{"compound": "pristine (101) facet of anatase TiO₂", "system": "surface Ti atom (bonded to 5 O and H; 0.8 Å below the adsorbate-free surface's top heavy atom) beside intact adsorbed SiH3(NiPr2), surface concentration Γ = 0.86 nm⁻²", "method": "r2SCAN on r2SCAN+rVV10 geometries", "remark": "less sure, as electrons probably drifted into a level that the hole pulls down", "Bader charge of Ti (with the core hole, counting its charge) [e]": 2.03}